crystal, space group, case, method, remark, result
Ru(chd)(CO)3/H2 thermal ALD process for Ru on Ru(10-15), -, "doses: 10 Pa for 2 s then 100 Pa for 10 s, with 5 s purges, chd: 1,3-cyclohexadiene", a mean-field microkinetic model on rev-vdW-DF2 (worse than guessing on published processes), "this model missed its lab check; every site acts as a step edge in the model; the precursor already loosens a ligand as it lands; the model has no sink for the precursor's carbon, so any that stays limits growth; no sign that the precursor is stable; rests on which adsorbates are assumed to crowd each other; the precursor may go on decomposing, so the real window may end far lower; the film may be impure; by-products leave only because the model's crowding weakens their binding", highest temperature of the ALD window (scanned from 50 to 400 °C) 50 °C
bixbyite In2O3, Ia-3, "Be-on-In substitution, charge +1, spin 1, on the In site with 6 O at a mean 2.19 Å, about C1 symmetry, nucleus: In with 6 O at 2.11 to 2.20 Å, 2.17 Å from the atom with the most spin", PBEsol on HSE06 geometries, "a lower, rearranged state exists; the isotropic part lacks core polarization", isotropic ¹¹⁵In hyperfine coupling a -67.8 MHz; axial ¹¹⁵In hyperfine coupling b (A∥ = a + 2b) -1.39 MHz
low quartz (SiO2), -, "defect pair of a Na interstitial defect and a B-on-Si substitution, charge -1, spin 1/2, about C1 symmetry, nucleus: Si with 4 O at 1.66 to 1.75 Å, with the most spin", DD-PBE0 on HSE06 geometries, this charge is never the stable one; the isotropic part lacks core polarization, isotropic ²⁹Si hyperfine coupling a -998 MHz; axial ²⁹Si hyperfine coupling b (A∥ = a + 2b) -39.7 MHz
"shorted TiN/KNbO3/TiN ferroelectric capacitor (tetragonal P4mm film, all layers (001)-oriented)", -, "16 cation planes thick, ending in NbO2 below and KO above, rock-salt TiN strained to fit the film, started as one domain, polarized toward the top interface, polarity named as it started", r2SCAN+rVV10, "not checked against measurements; the electrode is strained by up to 6.0%; the film split into two opposed domains, so its polarization and field are only means; carriers spilled into the film in r2SCAN+rVV10, so barriers and fields reflect a pinned band edge, not the interface", out-of-plane zero-field polarization of the structure in the film's middle 1.5 μC/cm²